First-principles data

Formula, Symmetry, Case, Method, Remark, Result
intermetallic BaIn2, "P4/nmm, No. 129", "-4.5% uniaxial strain along [110], other dimensions held", GGA-PBEsol, -, avg. NN distance r_NN 3.168 Å; shortest center-to-vertex distance in the In coordination polyhedron 3.033 Å; longest In bond length in the first coordination shell 3.033 Å
yttrium scandium indium nitride (Y2ScInN4), "P2/m, No. 10", "-1.5% biaxial strain in the (010) plane, other dimensions held", GGA-PBEsol, -, avg. NN distance r_NN 2.305 Å; shortest center-to-vertex distance in the In coordination polyhedron 2.327 Å; longest In bond length in the first coordination shell 2.367 Å
hafnium aluminum carbide (HfAlC2), "R-3m, No. 166", "+2% biaxial strain in the (0001) plane, other dimensions held", GGA-PBE, -, avg. NN distance r_NN 2.268 Å; shortest center-to-vertex distance in the Al coordination polyhedron 2.257 Å; longest Al bond length in the first coordination shell 2.257 Å
tin chromium molybdenum telluride (Sn2CrMoTe6), -, "2D slab, on the lattice of Ge2CrMoTe6", GGA-PBE, -, avg. NN distance r_NN 2.779 Å; separation of the outermost nuclei along the surface normal 3.629 Å; average distance from the Sn site to its 4 nearest neighbors 2.795 Å
Cd2SbI, "R-3m, No. 166", on the lattice of Cd2AsI, GGA-PBE, -, avg. NN distance r_NN 2.965 Å; average distance from the Sb site to its 6 nearest neighbors 2.892 Å
Ti3Mo3C2N4, "P-3m1, No. 164", +2.4% shear strain between [11-20] and [1-100], r²SCAN, -, avg. NN distance r_NN 2.155 Å; shortest center-to-vertex distance in the N coordination polyhedron 2.160 Å; longest N bond length in the first coordination shell 2.206 Å
intermetallic TiAg, "P4/nmm, No. 129", on the lattice of TiCu, GGA-PBE, -, avg. NN distance r_NN 2.638 Å; average distance from the Ag site to its 9 nearest neighbors 2.694 Å
rhombohedral tungsten disulphide, -, "+2% biaxial strain in the (10-10) plane, other dimensions held", PBE+D3(BJ), -, avg. NN distance r_NN 2.407 Å; shortest center-to-vertex distance in the W coordination polyhedron 2.407 Å; longest W bond length in the first coordination shell 2.421 Å
FeCoTe2, -, "sheet, +2.25% biaxial strain in its plane", GGA-PBEsol, doubtful, avg. NN distance r_NN 2.466 Å; separation of the outermost nuclei along the surface normal 3.088 Å; shortest center-to-vertex distance in the Fe coordination polyhedron 2.466 Å; longest Fe bond length in the first coordination shell 2.720 Å
CuZnSSe, "P3m1, No. 156", "+2% biaxial strain in the (10-10) plane, other dimensions held", GGA-PBE, -, avg. NN distance r_NN 2.364 Å; shortest center-to-vertex distance in the S coordination polyhedron 2.339 Å; longest S bond length in the first coordination shell 2.370 Å
Sr2Hf2SiCl5, "Immm, No. 71", "+1% biaxial strain in the (010) plane, other dimensions held", GGA-PBEsol, -, avg. NN distance r_NN 2.676 Å; shortest center-to-vertex distance in the Si coordination polyhedron 2.544 Å; longest Si bond length in the first coordination shell 2.544 Å
Cd6S3Se2Te, "P3m1, No. 156", "+1.5% biaxial strain in the (0001) plane, other dimensions held", GGA-PBE, -, avg. NN distance r_NN 2.636 Å; shortest center-to-vertex distance in the Se coordination polyhedron 2.682 Å; longest Se bond length in the first coordination shell 2.707 Å
KCrP2O7, "C2, No. 5", on the lattice of KCrAs2O7, GGA-PBEsol, -, avg. NN distance r_NN 1.697 Å; average distance from the P site to its 4 nearest neighbors 1.569 Å
CsH2SbO4, P21, "-2.25% biaxial strain in the (001) plane, other dimensions held", GGA-PBE, -, avg. NN distance r_NN 1.511 Å; shortest center-to-vertex distance in the Sb coordination polyhedron 1.880 Å; longest Sb bond length in the first coordination shell 1.940 Å
intermetallic RuTi, "Pm-3m, No. 221", on the lattice of RuAl, r²SCAN, -, avg. NN distance r_NN 2.583 Å; average distance from the Ti site to its 8 nearest neighbors 2.583 Å
Ag2Sc2TeSe3, "Fmm2, No. 42", on the lattice of Ag2In2TeSe3, GGA-PBEsol, -, avg. NN distance r_NN 2.614 Å; average distance from the Sc site to its 4 nearest neighbors 2.628 Å